At the ωB97M(2) with measured sublimation enthalpies level, RuO4(g) + 4 CO(g) → Ru(s) + 4 CO2(g) (remark: the same calculation in ωB97M-V missed its lab check) shows a reaction enthalpy ΔH at T = 298 K of -9.09 eV. At the ωB97M-V with measured sublimation enthalpies level, the molybdenum growth reaction MoCl5(gas) + 5/6 B2H6(gas) → Mo(solid) + 5/3 BCl3(gas) + 5/2 H2(gas) (remark: this method missed its lab check) shows a reaction enthalpy ΔH at T = 298 K of -3.50 eV. At the CCSD(T) with measured sublimation enthalpies level, the reaction IrH(CO)4(g) + 9/2 H2O2(g) → Ir(s) + 4 CO2(g) + 5 H2O(g) shows a reaction enthalpy ΔH at T = 298 K of -16.18 eV.